crystal, theory, remark, result
amorphous (In2O3)0.266(SiO2)0.38(MgO)0.177(ZnO)0.177, r2SCAN+rVV10, a learned potential made the glass, mass density (ρ) 4.88 g/cm³
glassy Ti22.4La13.1O64.5, r2SCAN+rVV10, a learned potential made the glass; this method failed its lab check; its conductivities tend to be low, κ_AF at 100 K 0.409 W/mK; κ_AF at 150 K 0.576 W/mK; κ_AF at 200 K 0.699 W/mK; κ_AF at 250 K 0.787 W/mK; κ_AF at 400 K 0.930 W/mK; κ_AF at 500 K 0.975 W/mK